Computed values

WTiO4 (P21212); MACE-MPA-0 (machine-learned potential); lowest optical phonon at the zone centre (negative if imaginary) -36.61 cm⁻¹
AgTeSe4 (P2/c); PET-OMAD-S (machine-learned potential) (remark: doubtful: it relaxed to a cell whose proportions differ from the given one's by over 8%); lowest optical phonon at the zone centre (negative if imaginary) 27.25 cm⁻¹
ThPtIn (P-62m); GGA-PBEsol; lowest optical phonon at the zone centre (negative if imaginary) 75.77 cm⁻¹
SrCuZnGe2 (P4/nmm); GGA-PBEsol; lowest optical phonon at the zone centre (negative if imaginary) 37.94 cm⁻¹